DFT results

FeSi, thin (110)-oriented layer, about 14 Å thick; PBEsol; work function 5.0 eV
rhombohedral Cd2ZnS2Se in R3, no. 146, neutral Zn vacancy (next to 4 S), 48-atom cell, from the pure elements; HSE06 (remark: doubtful: it includes the strain energy of another functional's geometry); formation energy E_f 5.1 eV
monoclinic V3Co7(100) surface in C2/m, no. 12, 6.2 Å film; PBEsol (remark: doubtful); work function 4.1 eV
CdSnO3 in Pnma, (100) surface, 5.6 Å film; PBEsol; ionization potential (IP) 6.3 eV
CsLiSnCl6 in P312, (11-20) surface, 9.8 Å film; PBEsol; ionization potential (IP) 6.5 eV
tetragonal Hf2MoSi2 in P4/mbm, no. 127; PBEsol+DMFT; largest local d moment surviving at long times in the paramagnet 0.114 Bohr magnetons; largest instantaneous d-shell magnetic moment 1.724 Bohr magnetons; mass enhancement factor 1.056
orthorhombic As2Se5 in Fdd2, no. 43, P incorporated on the Se sublattice (next to 1 As and 1 Se), 1 in 20; HSE06; calculated E_gap (HOMO-LUMO) 1.503 eV
tetragonal ZrCo2Zn in P4/mmm, no. 123, Hg incorporated on the Zn sublattice, 1 in 8; PBEsol; electronic density of states near the Fermi level (within about 0.4 eV) 0.342 states/eV per atom